When one Ni atom on free-standing graphene with a single C vacancy under 6% biaxial tensile strain is calculated with HSE06+rVV10 on r2SCAN+rVV10 geometries (remark: not checked against measurements; the saddle is unconfirmed; assumes that the spin changes freely; leaving the opening costs more), the activation energy for penetration of the sheet from the site where it lands is 0.37 eV.
We ran RPBE on r2SCAN+rVV10 geometries on one Zr atom on free-standing graphene with a single C vacancy whose 3 rim atoms are replaced by N (remark: not checked against measurements; leaving the opening costs more) and found that its activation energy for penetration of the sheet from the site where it lands is 1.71 eV.
We ran r2SCAN+rVV10 on one Pt atom on free-standing monolayer 1H-MoS2 with two neighbouring S vacancies in the upper face (remark: not checked against measurements) and found that its penetration barrier from above, relative to the landing site is 4.22 eV and its crossing barrier from the lower face to the upper face, with the landed adatom as initial state is 1.47 eV.
When one strontium atom on a suspended hexagonal BN single layer with one boron monovacancy is calculated with rev-vdW-DF2 on r2SCAN+rVV10 geometries (remark: not checked against measurements; leaving the opening costs more), the activation energy for penetration of the sheet from the site where it lands is 4.49 eV.